According to GGA-PBE, Cu3Sn [P63/mmc] has a lattice parameter along the a axis of 5.604 Å, a c-axis lattice parameter of 4.314 Å, a theoretical density of 8.755 g/cm3, an avg. NN distance rNN of 2.655 Å and a shortest nearest-neighbor distance of 2.620 Å. As measured, Cu3Sn (orthorhombic Cu3Ti type, Pmmn) has a density of 8.9 g/cm³.
According to r2SCANh, a neutral In vacancy (next to 1 As and 3 P) in In2PAs [R3m] (28-atom cell) (remark: doubtful) has a total spin moment per cell of 3 μB.
At the PW91 level, Ga₃As₂N [Cmc2₁, #36] (remark: doubtful: it includes the strain energy of another functional's geometry) shows a formation energy from the elements of -0.27 eV per atom.
At the AM05 level, Pb substituting for Al in Ga3AlSb4 [R3m] (1 in 4) shows a computed occupied-unoccupied gap of 0.000 eV.